Calculated properties

Within SevenNet-0 (machine-learned potential), orthorhombic TaTiCrC3 (Imm2, orthorhombic) is found to have a GH of 121.1 GPa, a Young's modulus (Voigt–Reuss–Hill average) of 315.8 GPa, a Poisson's ratio νH in the Hill approximation of 0.304, a vL (polycrystal) of 7.058 km/s, a polycrystalline transverse sound velocity of 3.745 km/s and a Debye temperature (elastic) of 575.3 K.
orthorhombic CuMnSc2Ge4 (Amm2, orthorhombic) was studied in PBEsol+SOC, where its density of states within about 0.2 eV of the Fermi energy equals 0.541 states/eV per atom, its max. atomic spin moment ms equals 1.187 μ_B and its largest orbital moment magnitude on any atom equals 0.030 μ_B.
Within PET-OMat-S (machine-learned potential), monoclinic CuZnGa2In2O8 (Pm, monoclinic) (+2% [010] uniaxial strain) is found to have a volume of 12.2 A^3/atom.
Within PET-OMat-S (machine-learned potential), trigonal Ba2GeTe3 (P-3m1, trigonal) is found to have a C44 of 27.80 GPa, a Poisson's ratio νH in the Hill approximation of 0.265, a vL (polycrystal) of 3.289 km/s, a polycrystalline transverse sound velocity of 1.859 km/s and a Debye temperature (elastic) of 182.3 K.
monoclinic GaSb3S2Se2Te2 (Cm, monoclinic) was studied in r²SCAN+D3(BJ), where its mass density equals 5.580 g/cm3, its mean nearest-neighbour distance equals 2.654 Å, its lattice constant a equals 19.50 Å, its b-axis lattice constant equals 3.980 Å, its cell parameter along the c axis equals 7.011 Å and its ∠(a, c) of the conventional cell equals 93.88 degrees.
Within LAK, tetragonal ScCs2I5 (P4/mmm, tetragonal) (+0.75% [001] uniaxial strain) (remark: doubtful) is found to have an electron effective mass of 2.78 m₀.
orthorhombic O (Cmcm, orthorhombic) was studied in HSE06+D3, where its strong-absorption edge at α = 10 × 10⁴ cm⁻¹ equals 2.425 eV, its R at 589 nm equals 23.01 %, its refractive index at a wavelength of 589 nm equals 2.844, its absorption index k at 589 nm equals 0.008, its refractive index at a wavelength of 193 nm equals 0.988 and its absorption index k at 193 nm equals 0.000. As measured, O2 (solid) has a refractive index of 1.25 (4 K).
cubic ZnRh7 (Fm-3m, cubic) was studied in LDA (remark: doubtful), where its density of states within about 0.2 eV of the Fermi energy equals 1.206 states/eV per atom.